First-principles data

DFT (r2SCAN) run on reduced-density amorphous InGaZnO₄ (ρ = 5.53 g cm⁻³), 12 non-hydroxyl O atoms (those within 4 Å of the defect) at interstitial H (charge +1; as a hydroxyl; nearest metals Ga at 2.4 Å, Ga at 2.6 Å, Zn at 2.6 Å, Zn at 2.9 Å and Ga at 3.0 Å) (remark: not checked against measurements; a learned potential made the glass; without the cell's charged background, about 0.2 eV higher per unit of positive charge) finished: mean initial-state O 1s binding-energy shift (relative to the same atoms without the defect) = 0.17 eV